DFT results

We ran ωB97X-D3(BJ) on the gas-phase adduct of MoCl2F2 with HF preceding protonolysis to MoClF3 and HCl (triplet) and found that its Mo-Cl distance (bond that the reaction breaks) is 2.27 Å, its Mo-Cl Mayer bond order (bond that the reaction breaks) is 1.01, its H-F distance (bond that the reaction breaks) is 0.94 Å, its H-F Mayer bond order (bond that the reaction breaks) is 0.91, its Mo-F distance (bond that the reaction forms) is 2.38 Å and its Mo-F Mayer bond order (bond that the reaction forms) is 0.19.
We ran HSE06 on r²SCAN geometries on an O atom (bonded to 3 Ga; 2.60 Å from the defect) (the lower in coupling of 2 such) at an O vacancy with one H 2.4 Å away (charge -1; as H on metal; the missing O was bonded to 2 Ga and 1 Zn; the metals nearest to the vacant site are Ga at 1.5 Å, Zn at 1.7 Å, Ga at 2.1 Å, Ga at 2.6 Å and Ga at 2.9 Å) in a-GaZnO (Ga:Zn = 5:1) (remark: such values missed their lab check; a learned potential made the glass; metals trap two of the electrons) and found that its quadrupole coupling C_Q of ¹⁷O is 6.28 MHz.
We ran HISS on defect complex of N_O and H near the interface of amorphous Al2O3 on amorphous In3GaZn2O8 (2.4 Å into the amorphous In3GaZn2O8 from interface 1) (remark: one site in one model; a metastable level in HSE06; includes a wider rearrangement of the stack; the same calculation in HSE06 missed its lab check) and found that its transition level above valence band of amorphous In3GaZn2O8 (+3/+2) is 1.85 eV.
When interstitial C in PbZrO3 (space group Pbam) is calculated with r²SCAN with HSE06 band edges (remark: a lower state may be missing), the zero phonon line (hole capture at charge -2) is 2.47 eV, the relaxation energy (hole capture at charge -2) is 0.75 eV, the mean phonon energy (hole capture at charge -2) is 64 meV, the lower bound on the Huang Rhys factor (hole capture at charge -2) is 11.7, the classical barrier to nonradiative capture (hole capture at charge -2) is 0.99 eV and the emission width at 300 K (hole capture at charge -2) is 0.56 eV.